First-principles data

crystal & symmetry & functional & result \\
\hline
Ba₂ZrTiO₆ & P4/mmm, No. 123 & PBEsol & lattice constant a 4.105 Å; lattice constant c 8.141 Å; density 6.169 g/cm³; mean distance to the nearest neighbour 2.175 Å; shortest distance from O to its first shell of neighbours 1.940 Å; longest distance from O to its first shell of neighbours 2.130 Å \\
Ge3SnO8 & C2/m & PBE & volume 10 Å³/atom \\